PET-MAD (a learned potential) gives a Σ5(210) grain boundary in Cu with its roomy atom taken out and S for its tight atom, in a 4-fold cell a segregation energy normalized by the number of defects of 0.0223 eV and an excess volume per unit grain boundary area of 0.741 angstrom.